With DFT-PBEsol, we obtain for Al2 Si2 Zr1 (P-3m1) a C33 of 162.0 GPa, a C44 of 66.25 GPa, a direction-averaged ωp of 2.986 eV, a basal-plane Drude plasma energy ħω_p of 3.495 eV, an unscreened plasma frequency along c of 1.520 eV and a ρ0λ averaged over transport directions of 32.44 10⁻¹⁶ Ω m².
With DFT-PBEsol, we obtain for P3 Rh4 Sr1 (P4/mmm) a C33 of 120.5 GPa, a C44 of 49.46 GPa, a polycrystalline Poisson's ratio ν (Hill average) of 0.269, a longitudinal wave velocity of the polycrystalline aggregate of 5.296 km/s, a S-wave velocity of the polycrystalline material of 2.978 km/s and a Debye temperature from elastic constants of 390.1 K.
Calculations on Ca1 Cd1 Si1 (P4/nmm) with DFT-PBEsol yield a C33 of 108.1 GPa, a C44 of 34.87 GPa, a direction-averaged ωp of 2.281 eV, a basal-plane Drude plasma energy ħω_p of 2.576 eV, an unscreened plasma frequency along c of 1.526 eV and a ρ0λ averaged over transport directions of 44.62 10⁻¹⁶ Ω m².
Calculations on Au3 Ba1 (R-3m) with DFT-PBEsol yield a C33 of 79.39 GPa, a C44 of 16.49 GPa, a direction-averaged ωp of 4.479 eV, a basal-plane Drude plasma energy ħω_p of 5.325 eV, an unscreened plasma frequency along c of 1.864 eV and a ρ0λ averaged over transport directions of 20.85 10⁻¹⁶ Ω m².
Calculations on Ge7 Pb1 (I-42m) with DFT (LDA) yield a C33 of 108.8 GPa, a C44 of 55.91 GPa, a polycrystalline Poisson's ratio ν (Hill average) of 0.213, a longitudinal wave velocity of the polycrystalline aggregate of 4.450 km/s, a S-wave velocity of the polycrystalline material of 2.688 km/s and a Debye temperature from elastic constants of 308.8 K.
With DFT-PBEsol, we obtain for Cs1 Li1 S1 (R-3m) a C33 of 4.30 GPa, a C44 of 1.52 GPa, a polycrystalline Poisson's ratio ν (Hill average) of 0.229, a longitudinal wave velocity of the polycrystalline aggregate of 1.844 km/s, a S-wave velocity of the polycrystalline material of 1.094 km/s and a Debye temperature from elastic constants of 115.9 K.
With DFT-HSE06, we obtain for La2 Pt1 Rh3 (R-3m) a C33 of 245.8 GPa, a C44 of 44.97 GPa, a polycrystalline Poisson's ratio ν (Hill average) of 0.346, a longitudinal wave velocity of the polycrystalline aggregate of 4.372 km/s, a S-wave velocity of the polycrystalline material of 2.121 km/s and a Debye temperature from elastic constants of 267.1 K.
With DFT-PBEsol, we obtain for Ta1 Ti2 W3 (P4/mmm) a C33 of 297.6 GPa, a C44 of 57.75 GPa, a direction-averaged ωp of 7.622 eV, a basal-plane Drude plasma energy ħω_p of 7.836 eV, an unscreened plasma frequency along c of 7.174 eV and a ρ0λ averaged over transport directions of 4.777 10⁻¹⁶ Ω m².
Calculations on Pt2AuAl (P4/mmm) with DFT-PBEsol yield a C33 of 318.2 GPa, a C44 of 105.3 GPa, a polycrystalline Poisson's ratio ν (Hill average) of 0.324, a longitudinal wave velocity of the polycrystalline aggregate of 4.505 km/s, a S-wave velocity of the polycrystalline material of 2.298 km/s and a Debye temperature from elastic constants of 310.3 K.
Calculations on C2 In1 S1 Ti4 (P-6m2) with DFT-PBEsol yield a C33 of 303.0 GPa, a C44 of 119.8 GPa, a polycrystalline Poisson's ratio ν (Hill average) of 0.196, a longitudinal wave velocity of the polycrystalline aggregate of 7.568 km/s, a S-wave velocity of the polycrystalline material of 4.652 km/s and a Debye temperature from elastic constants of 643.7 K.
Calculations on Ag1 Mg6 Rh1 (I4/mmm) with DFT-PBEsol yield a C33 of 60.64 GPa, a C44 of 52.96 GPa, a polycrystalline Poisson's ratio ν (Hill average) of 0.255, a longitudinal wave velocity of the polycrystalline aggregate of 4.987 km/s, a S-wave velocity of the polycrystalline material of 2.860 km/s and a Debye temperature from elastic constants of 354.3 K.
Calculations on Ba4 Ge1 Si1 (R-3m) with DFT-r2SCAN yield a C33 of 32.80 GPa, a C44 of 16.30 GPa, a polycrystalline Poisson's ratio ν (Hill average) of 0.278, a longitudinal wave velocity of the polycrystalline aggregate of 3.003 km/s, a S-wave velocity of the polycrystalline material of 1.664 km/s and a Debye temperature from elastic constants of 157.9 K.
Calculations on Cd3 Hg1 S3 Se1 (R3m) with DFT-PBEsol yield a C33 of 91.57 GPa, a C44 of 14.19 GPa, a polycrystalline Poisson's ratio ν (Hill average) of 0.370, a longitudinal wave velocity of the polycrystalline aggregate of 3.739 km/s, a S-wave velocity of the polycrystalline material of 1.698 km/s and a Debye temperature from elastic constants of 193.2 K.
With PBE0, we obtain for H6 Hg1 Ru1 Sr1 (R3m) a C33 of 48.58 GPa, a C44 of 10.48 GPa, a polycrystalline Poisson's ratio ν (Hill average) of 0.300, a longitudinal wave velocity of the polycrystalline aggregate of 3.283 km/s, a S-wave velocity of the polycrystalline material of 1.756 km/s and a Debye temperature from elastic constants of 259.5 K.
With DFT-PBEsol, we obtain for Pd3Se2 (R32) a C33 of 163.6 GPa, a C44 of 36.19 GPa, a direction-averaged ωp of 3.405 eV, a basal-plane Drude plasma energy ħω_p of 3.353 eV, an unscreened plasma frequency along c of 3.506 eV and a ρ0λ averaged over transport directions of 21.71 10⁻¹⁶ Ω m².
With DFT-PBEsol, we obtain for Cu1 Ni1 Si2 Ta1 (I-4m2) a C33 of 298.6 GPa, a C44 of 86.83 GPa, a polycrystalline Poisson's ratio ν (Hill average) of 0.337, a longitudinal wave velocity of the polycrystalline aggregate of 5.709 km/s, a S-wave velocity of the polycrystalline material of 2.830 km/s and a Debye temperature from elastic constants of 403.7 K.
Calculations on I1 O6 Sr1 Tl1 (P312) with DFT-PBEsol yield a C33 of 83.90 GPa, a C44 of 33.50 GPa, a polycrystalline Poisson's ratio ν (Hill average) of 0.318, a longitudinal wave velocity of the polycrystalline aggregate of 4.498 km/s, a S-wave velocity of the polycrystalline material of 2.322 km/s and a Debye temperature from elastic constants of 312.0 K.
With DFT-PBEsol, we obtain for K6 O2 Te1 (P-31m) a C33 of 20.72 GPa, a C44 of 8.19 GPa, a polycrystalline Poisson's ratio ν (Hill average) of 0.303, a longitudinal wave velocity of the polycrystalline aggregate of 3.306 km/s, a S-wave velocity of the polycrystalline material of 1.757 km/s and a Debye temperature from elastic constants of 181.2 K.
With DFT-PBEsol, we obtain for C3 Mo1 Ti1 W1 (P-6) a C33 of 809.0 GPa, a C44 of 160.3 GPa, a polycrystalline Poisson's ratio ν (Hill average) of 0.264, a longitudinal wave velocity of the polycrystalline aggregate of 7.568 km/s, a S-wave velocity of the polycrystalline material of 4.285 km/s and a Debye temperature from elastic constants of 652.3 K.
With DFT-PBEsol, we obtain for ZrMo3Ga2C2 (P3m1) a C33 of 285.6 GPa, a C44 of 138.8 GPa, a polycrystalline Poisson's ratio ν (Hill average) of 0.264, a longitudinal wave velocity of the polycrystalline aggregate of 6.382 km/s, a S-wave velocity of the polycrystalline material of 3.614 km/s and a Debye temperature from elastic constants of 499.2 K.
Calculations on Rb4 Se1 Te1 (R-3m) with vdW-DF3-opt1 yield a C33 of 22.75 GPa, a C44 of 6.41 GPa, a polycrystalline Poisson's ratio ν (Hill average) of 0.327, a longitudinal wave velocity of the polycrystalline aggregate of 2.611 km/s, a S-wave velocity of the polycrystalline material of 1.325 km/s and a Debye temperature from elastic constants of 124.0 K.
Calculations on Ag2 Ge1 Mg1 S4 (I-4) with DFT-r2SCAN yield a C33 of 73.60 GPa, a C44 of 19.84 GPa, a polycrystalline Poisson's ratio ν (Hill average) of 0.378, a longitudinal wave velocity of the polycrystalline aggregate of 4.494 km/s, a S-wave velocity of the polycrystalline material of 1.993 km/s and a Debye temperature from elastic constants of 237.9 K.
Calculations on La2PtPdP2 (P-6m2) with DFT-PBEsol yield a C33 of 145.1 GPa, a C44 of 45.10 GPa, a polycrystalline Poisson's ratio ν (Hill average) of 0.320, a longitudinal wave velocity of the polycrystalline aggregate of 4.630 km/s, a S-wave velocity of the polycrystalline material of 2.382 km/s and a Debye temperature from elastic constants of 290.3 K.
Calculations on Zr2TaSi2 (P4/mbm) with DFT-PBEsol yield a C33 of 241.9 GPa, a C44 of 134.8 GPa, a polycrystalline Poisson's ratio ν (Hill average) of 0.222, a longitudinal wave velocity of the polycrystalline aggregate of 6.304 km/s, a S-wave velocity of the polycrystalline material of 3.768 km/s and a Debye temperature from elastic constants of 480.8 K.